Within r²SCAN+rVV10, Cs3AgSe in P21/m is found to have a hole effective mass at 18 degrees from the direction perpendicular to the ab plane of 0.85 m₀, an effective mass of holes in the b direction of 0.99 m₀ and a valence-band hole effective mass at an angle of 18° to a of 3.1 m₀.